a-InGaZnO4 model prepared by cooling at 270 K/ps, O atom (bonded to 1 In, 1 Ga and 1 Zn; 3.10 Å from the defect) at an O vacancy (charge 0; the missing O was bonded to 1 In, 1 Ga and 2 Zn; nearest metals Zn at 1.8 Å, Ga at 1.9 Å, In at 2.0 Å, Zn at 2.5 Å and Zn at 3.7 Å) | r2SCAN (remark: not checked against measurements; a learned potential made the glass; with the core hole its sign may differ) | initial-state O 1s core-level binding energy shift relative to the O average in the defect-free film -0.38 eV | initial-state O 1s core-level binding energy shift relative to the same atom in the defect-free structure 0.02 eV